Formula  Symmetry  Case  Functional  Result
orthorhombic MnLi2GeO4  No. 31  -  r²SCAN+U  cell volume per atom 11.1 Å³/atom
cubic AlIr2Mg(210) slab  No. 225  -  DFT (r2SCAN)  E_surf 2.49 J m⁻²
orthorhombic ZnLaCsTe3(130) slab  No. 63  -  r²SCAN+rVV10  E_surf 0.33 J m⁻²
monoclinic VHgAgO4  No. 5  -  hybrid DFT (HSE06)  calculated energy gap 2.79 eV
rhombohedral BiAs3  No. 166  -  DFT (r2SCAN)  shear modulus 13 GPa; Young's modulus E 35 GPa
cubic ordered Mg0.25Cd0.75Se  No. 215  -  G0W0@r²SCAN (with r²SCAN's spin-orbit coupling added)  calculated min. direct gap (G0W0, incl. SOC) 2.26 eV; calculated energy difference between the lowest direct and fundamental quasiparticle gaps (G₀W₀ including spin–orbit coupling) 0.00 eV
TiTaSe  P4/nmm  -  r²SCAN+rVV10  energy per unit area required to peel a layer from the bulk 30.9 meV/Å²
Ge2TeSe  R-3m  neutral Te vacancy, Te-rich  DFT (r2SCAN)  formation enthalpy 2.39 eV